First-principles data

Q: What does a mean-field microkinetic model on optB88-vdW//rev-vdW-DF2 (worse than guessing on published processes) give for Rh-on-Rh(111) thermal ALD (Rh(hfac)(CO)2 → Al(CH3)3) (doses: 10 Pa for 2 s then 100 Pa for 10 s, with 5 s purges, hfac: hexafluoroacetylacetonate) (remark: this model missed its lab check; the model has no sink for the precursor's carbon, so any that stays limits growth; saturation is unsure, as dense layers rebuild the surface; the cycles deposit an excess of the co-reactant's metal, with solid AlF3 favoured; the co-reactant alone keeps depositing its own metal)?
A: The net Rh gain per ALD cycle at a substrate temperature of 400 °C is 0.011 atoms/nm².